First-principles data

* La2PtPd2 in Immm, (001) surface, 4.0 Å film: PBEsol DOS within ~0.2 eV of EF 0.974 states/eV per atom